DFT results

At the r²SCAN level, kojonenite (SnPd₇Te₂) shows a mean atoms-in-molecules (AIM) charge on Pd of -0.19 e, a mean atoms-in-molecules (AIM) charge on Sn of 0.84 e and a mean atoms-in-molecules (AIM) charge on Te of 0.23 e. According to r²SCAN, Re₄V₅ in I4/mmm, tetragonal has a first-neighbor distance r(V–Re) of 2.61 Å and a closest V–V contact distance of 2.61 Å.